Simulation summary

Compound  Space group  Method  Result  measured
tetragonal LiPbF3  P4mm  r²SCAN  density 7.35 g cm⁻³; cohesive energy 4.20 eV/atom  -
rocksalt ZrC  -  GGA-PBE  density 6.57 g cm⁻³; energy relative to competing phases -49 meV/atom; cohesive energy 7.89 eV/atom; electronic DOS g(EF) 0.15 per eV per atom  density = 6.73 g/cm³ (cubic, 293 K), cohesive energy = 7.875 eV per atom (NaCl type)